r²SCAN gives cubic intermetallic La12Co6Bi in Im-3 a quadrupole coupling size (Co) of 44.7 MHz and a highest NQR line (Co) of 9.58 MHz.
r²SCAN gives hexagonal niobium iron germanide (Nb2Fe3Ge) in P6_3/mmc a shear modulus of 92.5 GPa, a Young's modulus of 236 GPa, a Poisson ratio of 0.28, a density of 8.50 g/cm³, a hydrostatic bulk modulus of 173 GPa and a universal anisotropy index of 0.25.